{"compound": "2H-aluminum nitride", "system": "Y_{Al}-N_{i} associate, charge +1, spin 1, about C1 symmetry", "method": "PBEsol on HSE06 geometries", "total aluminum spin population [electrons]": 0.15, "total nitrogen spin population [electrons]": 1.79, "total yttrium spin population [electrons]": 0.06}
{"compound": "α-Al2O3", "space_group": "R-3c", "system": "Ga on Al's site next to Ga on Al's site, charge -1, spin 1/2, about C1 symmetry", "method": "PBEsol on HSE06 geometries", "remark": "this charge is never the stable one", "total aluminum spin population [electrons]": 0.07, "total gallium spin population [electrons]": 0.37, "total oxygen spin population [electrons]": 0.56}